Computed values

interstitial H near the interface of nitrided SiO2 on 4H-SiC(11-20), 4.9 Å into the amorphous SiO2 from interface 2, bonded to 1 O at charge +1, bonded to 1 Si at charge -1 by HSE06 hybrid DFT (remark: one site in one model; its depth differs with its charge; this method missed its lab check) → (+1/-1) charge transition level above the VBM of 4H-SiC 2.17 eV, +1/-1 transition level below the CBM of 4H-SiC 0.96 eV, E(+1/-1) − EV, with EV of amorphous SiO2 4.74 eV, thermodynamic transition level (+1/-1), energy below the conduction band minimum of amorphous SiO2 2.73 eV